Simulation summary

According to B3LYP-D4/C-PCM, the SiH(GeH3)(SiH3)-GeH3 cluster model of SiGe in the second intermediate state of silicon–germanium bond scission by OH⁻ in water (3 further explicit waters, etchant at 1 mol/L, associative path; at this point: with the bond broken and a new group on the center) has a Si-Ge distance (bond to the leaving group) of 4.127 Å, a Si-O distance (new bond) of 1.677 Å and an angle between the new bond and the bond to the leaving group of 48 degrees. According to B3LYP-D4/C-PCM, the second transition state in the aqueous cleavage of the Si-Ge bond of SiH3-GeH3 (a cluster model of SiGe) by water (helped by H3PO4) (3 further explicit waters, etchant at 1 mol/L, direct path with no adduct; at this point: 2 H transfers) has a Si-Ge distance (bond to the leaving group) of 4.156 Å and a magnitude of the imaginary frequency of 865 cm-1.